Simulation summary

[PBE+U] vanadium(II) oxide in R-3m: calculated density = 5.33 g/cm3 [expt.: VO (Fm-3m): density 5.758 g/cm³]
[r2SCAN+rVV10] RbZn4As3 in R-3m: calculated density = 5.36 g/cm3, signed distance to the hull of all other phases (positive above) = 23 meV per atom, cohesive energy per atom = 2.45 eV/atom
[r2SCAN meta-GGA] ThC6 in R-3m: calculated density = 6.63 g/cm3, signed distance to the hull of all other phases (positive above) = 146 meV per atom, cohesive energy per atom = 7.40 eV/atom, DOS at the Fermi level = 0.24 per eV per atom
[r2SCAN+rVV10] KTlCl2 in P4/mmm: calculated density = 4.16 g/cm3, signed distance to the hull of all other phases (positive above) = 19 meV per atom, cohesive energy per atom = 3.21 eV/atom
[r2SCAN meta-GGA] CaBi2S4 in R-3m: calculated density = 5.31 g/cm3, signed distance to the hull of all other phases (positive above) = 31 meV per atom
[r2SCAN+rVV10] CsAg2BaTe4 in I4mm, no spin: calculated density = 6.26 g/cm3, cohesive energy per atom = 3.30 eV/atom, DOS at the Fermi level = 0.255 per eV per atom
[r2SCAN meta-GGA] LaMnAl in P4/nmm: calculated density = 4.93 g/cm3, signed distance to the hull of all other phases (positive above) = 32 meV per atom, cohesive energy per atom = 3.87 eV/atom, DOS at the Fermi level = 0.41 per eV per atom
[r2SCAN meta-GGA] Zr3ON3Br in Cmcm: calculated density = 5.56 g/cm3, signed distance to the hull of all other phases (positive above) = 32 meV per atom, cohesive energy per atom = 6.64 eV/atom
[r2SCAN meta-GGA] EuSnF7 in P2_1: calculated density = 4.79 g/cm3, signed distance to the hull of all other phases (positive above) = -57 meV per atom, cohesive energy per atom = 4.58 eV/atom
[r2SCAN meta-GGA] Rb2SrCr2O8 in R-3m: calculated density = 3.93 g/cm3, signed distance to the hull of all other phases (positive above) = -2 meV per atom, cohesive energy per atom = 4.87 eV/atom
[r2SCAN meta-GGA] Cd3Zn2Al2Te8 in F222: calculated density = 5.30 g/cm3, cohesive energy per atom = 2.65 eV/atom
[r2SCAN meta-GGA] SrRu2Ge2 in I4/mmm: calculated density = 7.50 g/cm3, signed distance to the hull of all other phases (positive above) = -101 meV per atom, DOS at the Fermi level = 0.36 per eV per atom
[r2SCAN meta-GGA] PdAl2 in Fm-3m: calculated density = 5.18 g/cm3, signed distance to the hull of all other phases (positive above) = 39 meV per atom, cohesive energy per atom = 4.39 eV/atom, DOS at the Fermi level = 0.37 per eV per atom
[r2SCAN+rVV10] LiEuF3 in Pm-3m: calculated density = 6.54 g/cm3, signed distance to the hull of all other phases (positive above) = 25 meV per atom, cohesive energy per atom = 5.08 eV/atom
[r2SCAN+rVV10] Tl2PdI4Br2 in P2_1/c: calculated density = 6.38 g/cm3, signed distance to the hull of all other phases (positive above) = 36 meV per atom, cohesive energy per atom = 2.47 eV/atom
[r2SCAN+rVV10] V2OI2 in I4/mmm: calculated density = 5.29 g/cm3, cohesive energy per atom = 4.38 eV/atom